- LaPdIn₄Ga₂ [P4/mmm], Oᵢ⁰ center, supercell of 32 atoms: BEEF-vdW near-Fermi-level density of states (DOS, window half-width ≈ 0.4 eV) 0.331 states/eV per atom
- V₃Cu₂ [I4/mmm], Ni(Cu) center, 1/10 substitution: DFT-LDA near-Fermi-level density of states (DOS, window half-width ≈ 0.4 eV) 0.826 states/eV per atom
- YB4 [P4/mbm]: r²SCAN+rVV10 near-Fermi-level density of states (DOS, window half-width ≈ 0.4 eV) 0.110 states/eV per atom
- MgLaAg [P6̄2m]: GGA-PBEsol near-Fermi-level density of states (DOS, window half-width ≈ 0.4 eV) 0.952 states/eV per atom
- Fe₂CoPd₃Ni₂ [R3m]: r²SCAN near-Fermi-level density of states (DOS, window half-width ≈ 0.4 eV) 0.913 states/eV per atom, spin polarization near the Fermi level -63.72 %, largest atomic spin magnetic moment 3.048 μB
- A15 Mo3Pt [Pm-3n], Pd substituting for Mo, 4.17% Pd: optPBE-vdW (remark: doubtful) near-Fermi-level density of states (DOS, window half-width ≈ 0.4 eV) 0.953 states/eV per atom
- HfIrIn [P-62m]: HSE near-Fermi-level density of states (DOS, window half-width ≈ 0.4 eV) 0.200 states/eV per atom
- HfZrTi₂N₄ [R3̄m]: optB88-vdW near-Fermi-level density of states (DOS, window half-width ≈ 0.4 eV) 0.400 states/eV per atom
- AgCu2MnSe4 [I-42m]: SOGGA near-Fermi-level density of states (DOS, window half-width ≈ 0.4 eV) 0.519 states/eV per atom, spin polarization near the Fermi level 45.49 %, largest atomic spin magnetic moment 2.661 μB
- Ba₂PdAu₃Zn₄ [P4̄m2], V(Au)⁰ center (5-fold site), supercell of 30 atoms: r²SCAN+SOC near-Fermi-level density of states (DOS, window half-width ≈ 0.4 eV) 0.424 states/eV per atom
- MgY₂Ag [Fm3̄m], Au(Ag) center, 1/8 substitution: BEEF-vdW near-Fermi-level density of states (DOS, window half-width ≈ 0.4 eV) 1.079 states/eV per atom
- A15 Mo3Si [Pm-3n], Cd substituting for Si, 12.5% Cd: HSE near-Fermi-level density of states (DOS, window half-width ≈ 0.4 eV) 0.386 states/eV per atom
- La₃NiAl₃Ge₂ [P6̄2m]: r²SCAN near-Fermi-level density of states (DOS, window half-width ≈ 0.4 eV) 0.485 states/eV per atom
- Zr₂BiO₂ [I4/mmm]: r²SCAN near-Fermi-level density of states (DOS, window half-width ≈ 0.4 eV) 0.294 states/eV per atom
- MgZr6Bi2 [P31m], neutral Mg-on-Zr antisite (12-fold site), 27-atom cell: HSE near-Fermi-level density of states (DOS, window half-width ≈ 0.4 eV) 0.539 states/eV per atom
- Y₃Pd₂ [R3̄], Pdᵢ⁰ center, supercell of 30 atoms: r²SCAN+D3(BJ)-ATM near-Fermi-level density of states (DOS, window half-width ≈ 0.4 eV) 0.852 states/eV per atom
- MnIn₂SnO₆ [R3], Hᵢ⁰ center, supercell of 40 atoms: EV93 near-Fermi-level density of states (DOS, window half-width ≈ 0.4 eV) 0.042 states/eV per atom, spin polarization near the Fermi level -12.34 %, total spin magnetic moment of the cell 19.95 μB, largest atomic spin magnetic moment 4.481 μB
- MnAu₄Al₂ [I4/mmm], Cu(Mn) center, 1/4 substitution: GGA-PBEsol near-Fermi-level density of states (DOS, window half-width ≈ 0.4 eV) 0.399 states/eV per atom, spin polarization near the Fermi level -3.92 %, total spin magnetic moment of the cell 3.33 μB, largest atomic spin magnetic moment 3.541 μB
- V₆RuCo [Pm3̄], Cu(Co) center, 1/4 substitution: GGA-PBEsol near-Fermi-level density of states (DOS, window half-width ≈ 0.4 eV) 0.940 states/eV per atom
- FePd₆Al [P4/mmm]: r²SCAN+rVV10 near-Fermi-level density of states (DOS, window half-width ≈ 0.4 eV) 0.687 states/eV per atom, spin polarization near the Fermi level -16.90 %, largest atomic spin magnetic moment 3.583 μB
- Sr₂RhPd₃In₄ [C222], Cd(In) center (site 2 of 3), 1/12 substitution: mBEEF near-Fermi-level density of states (DOS, window half-width ≈ 0.4 eV) 0.483 states/eV per atom
- TaW₅Mo₆ [Immm]: optB88-vdW near-Fermi-level density of states (DOS, window half-width ≈ 0.4 eV) 0.502 states/eV per atom
- Y₅C [R3̄m], N(C) center, 1/4 substitution: DFT-LDA near-Fermi-level density of states (DOS, window half-width ≈ 0.4 eV) 1.223 states/eV per atom
- Ta₂VCr [P4/mmm]: r²SCAN near-Fermi-level density of states (DOS, window half-width ≈ 0.4 eV) 1.320 states/eV per atom, mixing energy relative to V₃Cr and Ta₃Cr in the P4/mmm structure 1.994 meV atom⁻¹